Calculated properties

With DFT-PBEsol, we obtain for V3NbFe2 (space group P4/mmm) a volume per atom of 12.8 Å3/atom.

With SevenNet-0 (machine-learned potential), we obtain for tetragonal B₂CoFe₂ (space group P4/mbm) (remark: doubtful: it relaxed to a cell whose proportions differ from the given one's by over 8%) a volume per atom of 8.6 Å3/atom.

Calculations on Ti4RuAu (space group P4/mmm) (+1.2% uniaxial strain along [001]) with DFT-r2SCAN yield a volume per atom of 16.2 Å3/atom.

With DFT-PBEsol, we obtain for orthorhombic Ag₄CaP₂ (space group Cmmm) a volume per atom of 17.7 Å3/atom.

Calculations on tetragonal BaCo₄P₈Sr (space group P4/mmm) (under 6 GPa) with DFT-PBEsol yield a volume per atom of 15.8 Å3/atom.

With MACE-MPA-0 (machine-learned potential), we obtain for tetragonal Nb₈Ni (space group I4/mmm) a volume per atom of 17.4 Å3/atom.

With DFT-r2SCAN, we obtain for tetragonal Ag₂GaInPt₄ (space group P4/mmm) ((001) in-plane biaxial strain of +2%) a volume per atom of 16.4 Å3/atom.

Calculations on tetragonal AuBr₂Cs (space group P4/nmm) with DFT-r2SCAN yield a volume per atom of 35.2 Å3/atom.